Simulation summary

r2SCAN meta-GGA predicts that DyCuAl [P-62m] has a Fermi velocity v_F (rms) of 0.42 ×10⁶ m/s, an ω_log of 14 meV, an Allen–Dynes root-mean-square phonon frequency ω_2 of 18 meV, a λ⟨ω²⟩ of 140 meV², a phonon energy at 50% of the integrated e-ph coupling strength λ of 12 meV and an energy of the highest-frequency phonon mode of 39 meV.

r2SCAN meta-GGA gives B₄CuO₁₀Sc₂ [#14] (evaluated at temperature T = 300 K) a 50% quantile of the κ_L-weighted phonon frequency distribution of 84 cm-1 and a 90% quantile of the κ_L-weighted phonon frequency distribution of 327 cm-1.

r2SCAN+SOC predicts that n-type conduction in MgSSeZn [#156] has a S at carrier concentration 1e+18 cm⁻³ and T = 600 K of -383 uV/K, a S at carrier concentration 1e+19 cm⁻³ and T = 600 K of -196 uV/K and a S at carrier concentration 1e+20 cm⁻³ and T = 600 K of -63 uV/K.

r2SCAN meta-GGA predicts that GaN₂Zr₄ [#63] has an intrinsic resistivity at 300 K of 38.0 uOhm cm.